Computed values

Within ωB97M-V/SMD//B3LYP-D4 with 12 explicit outer waters, the aqueous equilibrium [AsO2(HO2)2]⁻ + H2O2 + H2O ⇌ [As(HO2)3(OH)3]⁻ (ligand, in any protonation state: peroxide) (remark: not checked against measurements, and ωB97M-V/SMD's mean absolute error on binding constants is 1.8 log units) is found to have a log K$_{eq}$ at 25 °C of -0.6 and a standard Gibbs free energy change for the reaction at 25 °C of 3.4 kJ mol⁻¹.
Within ωB97M-V/SMD//B3LYP-D4 with 12 explicit outer waters plus a DLPNO-CCSD(T) correction found without them, the aqueous equilibrium [SbF5(OH)]⁻ + HF ⇌ [SbF6]⁻ + H2O (remark: not checked against measurements, and ωB97M-V/SMD's mean absolute error on binding constants is 1.8 log units) is found to have a log K$_{eq}$ at 25 °C of -1.9.
the aqueous equilibrium [MoO4]²⁻ + C3H6O3 ⇌ [MoO3(C3H4O3)]²⁻ + H2O (ligand, in any protonation state: L-lactate) was studied in PBE0-D3(BJ)/SMD//B3LYP-D4 with no outer waters (remark: not checked against measurements, and ωB97M-V/SMD's mean absolute error on binding constants is 8.1 log units), where its log K$_{eq}$ at 25 °C equals 5.5.
the aqueous equilibrium [WO2F4]²⁻ + HF ⇌ [WOF5(OH)]²⁻ was studied in PBE0-D3(BJ)/SMD//B3LYP-D4 with 12 explicit outer waters (remark: not checked against measurements, and ωB97M-V/SMD's mean absolute error on binding constants is 1.8 log units), where its log K$_{eq}$ at 25 °C equals -12.1.
the formation of [MoF$_7$]⁻ and H$_2$O from [MoF$_6$(OH)]⁻ and HF in aqueous media was studied in ωB97M-V/SMD//B3LYP-D4 with no outer waters (remark: not checked against measurements, and ωB97M-V/SMD's mean absolute error on binding constants is 8.1 log units), where its log K$_{eq}$ at 25 °C equals 0.6 and its standard Gibbs free energy change for the reaction at 25 °C equals -3.7 kJ mol⁻¹.
Within PBE0-D3(BJ)/SMD//B3LYP-D4 with 12 explicit outer waters, the aqueous equilibrium [TiOCl2(OH)2(H2O)]²⁻ + Cl⁻ + H⁺ ⇌ [TiOCl3(OH)]²⁻ + 2 H2O (remark: not checked against measurements, and ωB97M-V/SMD's mean absolute error on binding constants is 1.8 log units; a species often fell apart among outer waters) is found to have a log K$_{eq}$ at 25 °C of 0.6.
Within ωB97M-V/SMD//B3LYP-D4 with no outer waters and a literature proton hydration energy, [NbO(OH)3(H2O)2](aq) + HSO4⁻(aq) + H⁺(aq) ⇌ [Nb(SO4)(OH)3(H2O)2](aq) + H2O (ligand, in any protonation state: sulfate) (remark: not checked against measurements, and ωB97M-V/SMD's mean absolute error on binding constants is 8.1 log units) is found to have a log K$_{eq}$ at 25 °C of 0.7 and a standard Gibbs free energy change for the reaction at 25 °C of -3.9 kJ mol⁻¹.
Within ωB97M-V/SMD//B3LYP-D4 with 12 explicit outer waters plus a DLPNO-CCSD(T) correction found without them, the aqueous equilibrium [TeOF2(OH)3]⁻ + HF ⇌ [TeOF3(OH)2]⁻ + H2O (remark: not checked against measurements, and ωB97M-V/SMD's mean absolute error on binding constants is 1.8 log units) is found to have a log K$_{eq}$ at 25 °C of 2.2.
Within PBE0-D3(BJ)/SMD//B3LYP-D4 with 12 explicit outer waters, the aqueous equilibrium [Ti(OH)4(H2O)2] + NH3 ⇌ [Ti(NH3)(OH)4] + 2 H2O (remark: not checked against measurements, and ωB97M-V/SMD's mean absolute error on binding constants is 1.8 log units) is found to have a log K$_{eq}$ at 25 °C of 4.4.
Within ωB97M-V/SMD//B3LYP-D4 with 12 explicit outer waters plus a DLPNO-CCSD(T) correction found without them, the aqueous equilibrium [Ti(OH)4(H2O)2] + C3H7NO2 ⇌ [Ti(C3H6NO2)(OH)3(H2O)] + 2 H2O (ligand, in any protonation state: β-alaninate) (remark: not checked against measurements, and ωB97M-V/SMD's mean absolute error on binding constants is 1.8 log units) is found to have a log K$_{eq}$ at 25 °C of 5.9.
Within ωB97M-V/SMD//B3LYP-D4 with 12 explicit outer waters plus a DLPNO-CCSD(T) correction found without them, the formation of [Zr(C$_2$H$_4$NO$_2$)(OH)$_3$(H$_2$O)] from [Zr(OH)$_4$(H$_2$O)$_2$] and C$_2$H$_5$NO$_2$ in aqueous solution with release of 2 H$_2$O (ligand, in any protonation state: acetohydroxamate) (remark: not checked against measurements, and ωB97M-V/SMD's mean absolute error on binding constants is 1.8 log units) is found to have a log K$_{eq}$ at 25 °C of 8.5.
the aqueous equilibrium [MoOF4(OH)]⁻ + HF ⇌ [MoOF5]⁻ + H2O was studied in r2SCAN-D4/SMD//B3LYP-D4 with no outer waters (remark: not checked against measurements, and ωB97M-V/SMD's mean absolute error on binding constants is 8.1 log units), where its log K$_{eq}$ at 25 °C equals 3.1.
the aqueous equilibrium [Ti(OH)4(H2O)2] + Br⁻ + H⁺ ⇌ [TiBr(OH)3(H2O)2] + H2O was studied in r2SCAN-D4/SMD//B3LYP-D4 with no outer waters and a literature proton hydration energy (remark: not checked against measurements, and ωB97M-V/SMD's mean absolute error on binding constants is 8.1 log units), where its log K$_{eq}$ at 25 °C equals 7.4.
the aqueous equilibrium [Si(H3SiO4)(OH)3] + H4SiO4 ⇌ [Si(H3SiO4)2(OH)2] + H2O (ligand, in any protonation state: silicate) was studied in ωB97M-V/SMD//B3LYP-D4 with 12 explicit outer waters plus a DLPNO-CCSD(T) correction found without them (remark: not checked against measurements, and ωB97M-V/SMD's mean absolute error on binding constants is 1.8 log units; a structure keeps a stray imaginary mode), where its log K$_{eq}$ at 25 °C equals 0.9.
Within DLPNO-CCSD(T)/CBS//B3LYP-D4 plus ωB97M-V/SMD solvation with no outer waters, the aqueous equilibrium [NbOF4(H2O)]⁻ + HF ⇌ [NbF5(OH)]⁻ + H2O (remark: not checked against measurements, and ωB97M-V/SMD's mean absolute error on binding constants is 8.1 log units) is found to have a log K$_{eq}$ at 25 °C of -1.9.
Within DLPNO-CCSD(T)/CBS//B3LYP-D4 plus ωB97M-V/SMD solvation with no outer waters and a literature proton hydration energy, the aqueous equilibrium [Ti(OH)4(H2O)2] + Cl⁻ + H⁺ ⇌ [TiCl(OH)3(H2O)2] + H2O (remark: not checked against measurements, and ωB97M-V/SMD's mean absolute error on binding constants is 8.1 log units) is found to have a log K$_{eq}$ at 25 °C of 12.2.